First-principles data

[rev-vdW-DF2] triclinic ordered Sn0.5Ge0.5Se0.125S0.875 (P1): energy of mixing from SnGeS2 and SnGeSe2 in the P21/c structure = 2.065 meV/atom